Calculated properties

- hydroxylated α-Al₂O₃(0001) surface with 15.3 bridging OH groups per nm², band of the bend of OH bonded to two Al (2 modes per cell) at the reacting site before the step O-H* + O-Hf(OH)3* → (O)2Hf(OH)2* + H2O (earlier: HfCl4 binds at O-H and loses Cl as HCl, then H2O replaces the grafted group's Cl with OH, releasing HCl (three times)), A_cell = 1.4 nm²: r2SCAN+rVV10 (remark: such values missed their lab check in r2SCAN+rVV10) harmonic wavenumber of the band's lowest mode 974 cm-1, harmonic wavenumber of the band's highest mode 1001 cm-1
- hydroxylated m-HfO₂(001) slab carrying 7.6 bridging OH groups per square nanometre, reaction O-H* + O-GaMe2* → (O)2GaMe* + CH4 (later ligand exchange; following O-H* + GaMe3 → O-GaMe2* + CH4; the grafted Ga is bonded to two O of the surface), lateral cell size 1.06 nm²: transition-state theory on HSE06-D3(BJ)//r2SCAN+rVV10 (remark: r2SCAN+rVV10 missed its lab check on barriers; may be largely strain) log10 of the rate constant of crossing the barrier in s⁻¹ (100 °C) -8.7, log10 of the rate constant of crossing the barrier in s⁻¹ (200 °C) -4.2, log10 of the rate constant of crossing the barrier in s⁻¹ (300 °C) -1.4, log10 of the rate constant of crossing the barrier in s⁻¹ (400 °C) 0.6
- α-cristobalite SiO₂(101) surface with 4.9 single silanol groups/nm², reaction O-InEt2* + NH3 → O-InEt(NH2)* + C2H6 (co-reactant's ligand exchange; following O-H* + InEt3 → O-InEt2* + C2H6; the grafted In is bonded to one O and one OH of the surface), lateral cell size 1.63 nm²: transition-state theory on RPBE//r2SCAN+rVV10 (remark: r2SCAN+rVV10 missed its lab check on barriers; a lower path may exist) log10 of the rate constant of crossing the barrier in s⁻¹ (from the adsorbed state, 300 °C) 1.7, log10 of the rate constant of crossing the barrier in s⁻¹ (from the adsorbed state, 400 °C) 3.4
- Ru(CO)₅* → Ru(CO)₄* + CO* on Ru(0001) precovered with 7.5 H atoms/nm², lateral cell area: 1.59 nm²: rev-vdW-DF2 Ru-O distance in the transition state (breaking bond) 2.88 Å, magnitude of the transition state's imaginary frequency (rigid slab) 51 cm-1, net Bader charge on the adsorbate in the transition state -1.27 e, zero-point correction to the forward barrier 0.00 eV
- reaction CHCHCHCHCCH* + O* → CHCHCCHCCH* + OH* on the Ir(100) surface: optB88-vdW//rev-vdW-DF2 (remark: the same calculation in rev-vdW-DF2 missed its lab check) activation barrier from the separately adsorbed reactants 1.38 eV
- fluorinated bixbyite Y2O3(111), with 3.1 bridging F per nm², surface O atom (bonded to H and 3 Y; 0.6 Å below the adsorbate-free surface's top heavy atom) beside reacted acetylacetone (enol) (split into C5H7O2 (on Y) and H (on O)), coverage 0.52 per nm²: r2SCAN on r2SCAN+rVV10 geometries (remark: other products may be lower) Bader charge of O (ground state) -1.42 e, Bader charge of O (with the core hole, counting its charge) -0.91 e